Simulation summary

DFT (r2SCAN) gives a HgMg4LiSi(100) slab (P4/mmm) a work function Φ of 3.38 eV.
DFT (PBEsol) predicts that CuMgGe (P4/nmm) has a net spin moment of 0.00 μ_B/atom.
r²SCAN+rVV10 predicts that ZnMnS2 (P-4m2) has an E_form of -1.03 eV atom⁻¹.
r²SCAN+rVV10 gives SnS2 (stannic sulfide) (R-3m) a V/N of 23.1 Å³/atom.